| crystal | space group | theory | remark | ΔE relative to the C2221 configuration [meV per atom] |
|---|---|---|---|---|
| Ga2AlN3 | F222 | PET-OMAD-S (machine-learned potential) | - | 1.695 |
| IrRuLaAsP | #44 | BLYP | doubtful: it includes the strain energy of another functional's geometry | -6.321 |
| AlAsO4 | #1 | HSE | - | 177.9 |